When a C atom occupying an Al lattice site paired with a Ga atom occupying an Al lattice site in sapphire (alumina) (lowest-energy configuration for each charge state) is calculated with HSE06 (remark: the supercell may bias an open shell's anisotropy; not checked against measurements), the (+3/+2) charge transition level above the VBM at -1.5% hydrostatic volume change is 0.202 eV, the (+3/+2) charge transition level above the VBM at +1.5% hydrostatic volume change is 0.313 eV, the (+3/+2) charge transition level above the VBM at -2% biaxial strain in the (001) plane is 0.062 eV, the (+3/+2) charge transition level above the VBM at +2% biaxial strain in the (001) plane is 0.261 eV, the ε(+3/+2) − E_VBM for the lowest-energy orientation under [100] uniaxial stress at -1% strain is 0.222 eV and the ε(+3/+2) − E_VBM for the lowest-energy orientation under [100] uniaxial stress at +1% strain is 0.246 eV.